Calculated properties

Q: What does B3LYP-D4/C-PCM with no outer waters give for aqueous [Ce(H3SiO4)(H2O)7]²⁺ (dodecahedral, doublet, ligand bound by 1 O, protonated at O ×3; ligand, in any protonation state: silicate)?
A: The Ce-O(ligand) coordination bond length is 2.302 Å, the r_min(Ce–O_water) is 2.582 Å and the longest Ce–O(aqua) distance is 2.639 Å.